Compound  Symmetry  System  Theory  Remark  Result
Ti2AlN  P6_3/mmc, hexagonal  tungsten incorporated on the aluminum sublattice (W(Al))  RPBE on r2SCAN geometries  not checked against measurements  W impurity formation energy, referenced to bulk W and bulk Al 1.60 eV
a free-standing (101) film of 7 cation layers cut from polar orthorhombic (Pca21) HfO2  -  polar axis c, bare  HSE06 on r2SCAN+rVV10 geometries  this method missed its lab check; it may have no barrier to the lower form; only metastable; the k-mesh can miss a band edge  ionisation energy from the bulk band edge (polarisation's positive face) 6.27 eV; ionization energy (IE) from the bulk VBM at the face with negative polarization charge 8.70 eV
bare Ru(0001)  -  reaction Hf(NO3)4 → HfN4O12* (with its ring open) at a full inhibitor layer of acetylacetone (enol) (bound by Hacac → C5H7O2* + ½ H2; 2.5 per nm²), 1.57 nm² cell, gas at 10 Pa  transition-state theory on rev-vdW-DF2//r2SCAN+rVV10  not checked against measurements; from a constrained structure, not a true saddle; the adsorbed precursor is ionized, so this holds only at about one per cell; the inhibitors move aside, over an unknown barrier; the rate leaves out the wait in a deeper state, so may be far too fast; the top may be a constrained point on the way into the layer; with estimated vibrations  Arrhenius activation energy for reaction from the adsorbed state (250 °C) 0.87 eV; log10(k/s⁻¹) from the adsorbed state at 250 °C 3.6
CH3CN adsorbate on the Co/Si-terminated CoSi(100) facet  -  -  r2SCAN+rVV10//rev-vdW-DF2  the same calculation in rev-vdW-DF2 missed its lab check; the slab's lower magnetic state isn't used  adsorption energy E_ads (negative = bound) -1.52 eV; formation energy relative to CH4(g), NH3(g) and H2(g) 2.31 eV
isolated neutral Sr–Lu atom pair  -  unrestricted formalism, lowest electronic state obtained  scalar-relativistic CCSD(T)  unlike r2SCAN's  excess of α over β electrons at an interatomic distance of 0.6 Å 1; excess of α over β electrons at an interatomic distance of 0.7 Å 1
interstitial N at the (110) twin boundary in MnP-type NiSi  -  one solute atom per 0.68 nm²  DFT-r2SCAN  not checked against measurements; the fracture surfaces are metastable  Δ(2γ_int) per solute atom in the Rice-Wang model, solute at its most stable site on either fracture surface (negative = embrittling) -2.19 eV; segregation-induced change in ideal work of fracture per unit area, solute at its most stable site on either fracture surface -0.52 J/m^2; energy to transfer the solute from an interstitial site in bulk NiSi to its most stable site on either fracture surface -2.69 eV
gaseous AlH(OH)2  -  name: hydridodihydroxoaluminium  CCSD(T)//ωB97X-D3(BJ)  not checked against measurements; a structure keeps a stray imaginary mode  adiabatic ionization energy 10.80 eV
bare Cu(111)  -  SiH2I2 adsorbed, 0.88 nm² cell  rev-vdW-DF2//r2SCAN+rVV10  this method missed its lab check on desorption; the adsorbed molecule has a nearly broken bond  molecular E_ads, negative for exothermic adsorption -2.02 eV
bare W(110)  -  bis(tert-butylimido)bis(dimethylamido)molybdenum adsorbed on a full inhibitor layer of 3-hexyne (bound by hexyne → C6H9* + ½ H2; 3.4 per nm²), 1.48 nm² cell  r2SCAN+rVV10  -  smallest adsorbate–inhibitor H–H separation 2.19 angstrom; h(Mo) of the precursor above the uppermost heavy atom of the unperturbed layer 3.9 angstrom; net Bader charge of the adsorbed molecule 0.02 e
gas-phase reaction Bi(NMe2)3 + NH3 → Bi(NH2)(NMe2)2 + HNMe2  -  -  transition-state theory on PBE0-D3(BJ)  not checked against measurements; the barrier from the reactants' complex may be much higher  log10 of the pseudo-first-order rate coefficient (s⁻¹) at 200 °C under 100 Pa of the co-reactant -2.8; log10 of the pseudo-first-order rate coefficient (s⁻¹) at 300 °C under 100 Pa of the co-reactant -1.8; log10 of the pseudo-first-order rate coefficient (s⁻¹) at 400 °C under 100 Pa of the co-reactant -1.1
gaseous VO2  -  name: vanadium dioxide  ωB97M-V//ωB97X-D3(BJ)  -  E(cation, optimized) − E(cation, neutral geometry) -0.51 eV
amorphous phase of InGaZnO4 (3 K/ps quench)  -  O atom (bonded to 1 In, 1 Ga and 2 Zn at 1.83 to 2.17 Å), melt-quench model no. 2, without defects  LAK on r2SCAN geometries  such values missed their lab check; a learned potential made the glass  C_Q(¹⁷O) 3.00 MHz